Calculated properties

Task: estimate the result of a mean-field microkinetic model on RPBE//rev-vdW-DF2 (worse than guessing on published processes) for thermal ALD of Mo5Si3 on Si-terminated Mo5Si3(110) from Mo((CH3)3CN)2(N(CH3)2)2, then SiCl4, then H2 (doses: 10 Pa for 2 s then 100 Pa for 10 s then 100 Pa for 10 s, with 5 s purges) (remark: this model missed its lab check; growth from the precursor alone may be false; the model has no sink for the precursor's carbon, so any that stays limits growth; some by-products' volatility is assumed; saturation is unsure, as dense layers rebuild the surface; no growth of Mo5Si3; that may be false, as this functional puts deposition too far uphill).
Answer: net Mo growth per cycle (400 °C) 0.00 atoms/nm² and net Si growth per cycle (400 °C) 0.00 atoms/nm²